{"formula": "wurtzite GaN", "sg": "P6₃mc, hexagonal", "case": "silver at an interstitial site (Agᵢ), charge +2, spin 1/2, about Cs symmetry, nucleus: Ga with 4 N at 1.85 to 2.11 Å, 1 Ag at 2.35 Å and 3 Ga at 2.58 to 2.67 Å, part of the defect, 3.54 Å from the atom with the most spin", "xc": "PBEsol on HSE06 geometries", "⁶⁹Ga quadrupolar coupling constant CQ [MHz]": -38.9, "∫(ρ↑ − ρ↓) dV over the atom's Voronoi cell [electrons]": 0.002}
{"formula": "β-Ga₂O₃", "case": "zinc atom occupying a gallium lattice site paired with a carbon atom occupying an oxygen lattice site (Zn_Ga–C_O), charge 0, spin 1/2, on the Ga site with 4 O at a mean 1.84 Å and the O site with 3 Ga at a mean 1.87 Å, about C1 symmetry, nucleus: Ga with 4 O at 1.80 to 2.00 Å, 2.8 Å from the atom with the most spin", "xc": "r2SCAN on HSE06 geometries", "⁶⁹Ga quadrupolar coupling constant CQ [MHz]": 48.1, "∫(ρ↑ − ρ↓) dV over the atom's Voronoi cell [electrons]": 0.013}
{"formula": "4H-SiC", "sg": "P63mc", "case": "Ga on Si's site next to Mg on Si's site, 4H polytype, charge 0, spin 3/2, on the hexagonal site of Si and the quasi-cubic site of Si, about Cs symmetry, nucleus: Ga with 4 C at 1.99 Å, part of the defect, 1.99 Å from the atom with the most spin", "xc": "r2SCAN on HSE06 geometries", "⁶⁹Ga quadrupolar coupling constant CQ [MHz]": 9.06, "∫(ρ↑ − ρ↓) dV over the atom's Voronoi cell [electrons]": 0.009}